First-principles data

With DFT (PBEsol), we obtain for Au4In3Sb (Cm, monoclinic) a density of states N(E) averaged over approximately E_F ± 0.4 eV of 0.342 states/eV per atom. Calculations on the Ir_Mo defect in molybdenite (MoS2) (P63/mmc, hexagonal) (1 in 8) with rVV10 yield an a of 3.221 Å, a unit-cell edge length c of 12.39 Å, a doped-site bond distance d_avg, averaged over the 6 nearest neighbours of 2.477 Å and a change in average atomic volume of 0.627 %. With PET-OMAD-S (machine-learned potential), we obtain for the neutral v_Bi defect in Ti4CuBi2 (C2/c, monoclinic) (28-atom cell, from the pure elements) an E_form of 3.07 eV. With hybrid DFT (HSE06), we obtain for W5Mo4 (I4/mmm, tetragonal) (remark: doubtful: it includes the strain energy of another functional's geometry) a ΔH_f of 0.00 eV atom⁻¹. Calculations on spinel Sn3N4 with DFT (r2SCAN) yield a mean atomic volume of 13.2 Å³/atom. Calculations on the neutral Rh_Al defect in Rh3Al (P4/mbm, tetragonal) (32-atom cell) with optPBE-vdW yield a density of states N(E) averaged over approximately E_F ± 0.4 eV of 0.913 states/eV per atom. Calculations on Na2TcI6 (R-3) with DFT-LDA (remark: doubtful: it includes the strain energy of another functional's geometry) yield a ΔH_f of -0.86 eV atom⁻¹. With DFT (PBEsol), we obtain for Rh substituting for Fe in CoFe (Pm-3m) (1 in 16) a density of states N(E) averaged over approximately E_F ± 0.4 eV of 0.841 states/eV per atom, a spin polarization near the Fermi level of -60.40 % and a maximum spin magnetic moment on a single atom of 2.710 μB. With MACE-MPA-0 (machine-learned potential), we obtain for Nb substituting for Os in OsClBr3 (Cc) (1 in 6) (remark: doubtful: it includes the strain energy of another functional's geometry) a substitutional energy of -3.85 eV. With DFT (r2SCAN), we obtain for the neutral Zn_Pd defect in MgLaPd2Zn (I-4m2, tetragonal) (25-atom cell) a density of states N(E) averaged over approximately E_F ± 0.4 eV of 0.500 states/eV per atom. Calculations on the (311) surface of Pd3In (Pm-3m) (3.6 Å film) with r2SCAN+SOC yield an E_vac − E_F of 4.60 eV. With DFT-LDA, we obtain for the neutral v_Zr defect (next to 2 C and 4 N) in Hf6Zr2CN7 (Pmmm, orthorhombic) (32-atom cell) a density of states N(E) averaged over approximately E_F ± 0.4 eV of 0.239 states/eV per atom. With DFT (r2SCAN), we obtain for Pd substituting for Au in LaAuBi (P63/mmc) (1 in 12) an a of 4.771 Å, a unit-cell edge length c of 17.38 Å, a doped-site bond distance d_avg, averaged over the 7 nearest neighbours of 2.984 Å and a change in average atomic volume of -0.360 %. With hybrid DFT (HSE06), we obtain for the ZnVO3 (1 0 0) surface (Pnma, orthorhombic) (5.1 Å film) (remark: doubtful: it includes the strain energy of another functional's geometry) a surface energy γ of 0.80 J/m². Calculations on the (001) surface of YScPd (Pnma) (4.2 Å film) with MS1 yield an E_vac − E_F of 2.52 eV. Calculations on the I_Br defect in RhTe6Br3 (R-3c, rhombohedral) (1 in 12) with rVV10 yield a substitutional energy of 0.26 eV. With r2SCAN+rVV10, we obtain for the Cd_Sb defect in Sb2Se2Te (R-3m, rhombohedral) (1 in 14) a theoretical maximum gap around the Fermi energy of 0.637 eV and a theoretical energy gap between occupied and unoccupied states of 0.000 eV. With DFT (r2SCAN), we obtain for Ta3W (P4/mmm, tetragonal) an a of 4.616 Å and a unit-cell edge length c of 3.265 Å. With DFT (PBEsol), we obtain for the (010) surface of TiIrGe (Pnma) (5.9 Å film) a surface energy γ of 2.16 J/m². Calculations on Hf4Ir3Cu (Pmm2, orthorhombic) with optB88-vdW yield a density of states N(E) averaged over approximately E_F ± 0.4 eV of 0.622 states/eV per atom. Calculations on the Mo_Zr defect in ZrNbRu2 (P4/mmm, tetragonal) (1 in 8) with BEEF-vdW (remark: doubtful: it includes the strain energy of another functional's geometry) yield a substitutional energy of 1.20 eV. Calculations on the Ga_In defect (10-fold site) in Ag4In5 (C2/m, monoclinic) (1 in 15) with PET-OMAD-S (machine-learned potential) yield a substitutional energy of 0.03 eV. With PET-OMat-S (machine-learned potential), we obtain for ZrRhAs (P-62m, hexagonal) an elastic stiffness constant C44 of 80.52 GPa, a Poisson's ratio (Voigt–Reuss–Hill average) of 0.321, a polycrystalline longitudinal sound velocity of 5.446 km s⁻¹, a polycrystalline shear wave velocity of 2.795 km s⁻¹ and a Debye temperature derived from elastic moduli of 363.9 K. With SCAN+rVV10, we obtain for the Pb_Al defect (4-fold site) in Al4TiO8 (C2/m, monoclinic) (1 in 12) a theoretical maximum gap around the Fermi energy of 1.430 eV and a theoretical energy gap between occupied and unoccupied states of 0.470 eV. With SevenNet-0 (machine-learned potential), we obtain for the BaNbRhO6 (11-20) surface (P312, trigonal) (7.9 Å film) a surface energy γ of 0.59 J/m². With r2SCAN+SOC, we obtain for the (110) surface of Ta5RhPt4 (P4/mmm) (7.9 Å film) a density of states N(E) averaged over approximately E_F ± 0.2 eV of 1.040 states/eV per atom. Calculations on the P_Se defect (next to 3 Sn) in a sheet of Sn3TeSe8 (1 in 24) with vdW-DF2 yield an E_vac − E_F of 6.29 eV. Calculations on HfCoNiIn (F-43m, cubic) with AM05 yield a density of states N(E) averaged over approximately E_F ± 0.2 eV of 0.839 states/eV per atom, an average Fermi velocity of 3.220 10⁵ m/s and a maximum spin magnetic moment on a single atom of 0.000 μB. With DFT (PBEsol), we obtain for the Na_Mg defect in ordered MgSiP0.5As1.5 (C2, monoclinic) (1 in 8) a net magnetic moment of the simulation cell (spin only) of 1 μB and a maximum spin magnetic moment on a single atom of 0.205 μB. With DFT-LDA, we obtain for the neutral v_Ga defect (site 6 of 8) in ordered GaTe0.125Se0.75S0.125 (P3m1, trigonal) (48-atom cell, from the pure elements) (remark: doubtful: it includes the strain energy of another functional's geometry) an E_form of 1.34 eV. With DFT (PBEsol), we obtain for the (100) surface of TaNb2Ru5 (Pbam) (10.8 Å film) a density of states N(E) averaged over approximately E_F ± 0.2 eV of 0.782 states/eV per atom. With HSEsol, we obtain for the fergusonite GdTaO4 (1 1 0) surface (C2/c, monoclinic) (4.8 Å film) a net magnetization of 1.17 μB/atom.